crystal & method & remark & standard deviation over sites of the energy difference ΔE (hydroxyl adjacent to two trapped electrons minus hydride) at charge -1 [eV] \\
\hline
H interstitial in amorphous SnO$_{2}$ & HISS & a learned potential made the glass; not checked against measurements; some of its traps are shallow in r2SCAN, and may ionise in a larger cell & 0.55 \\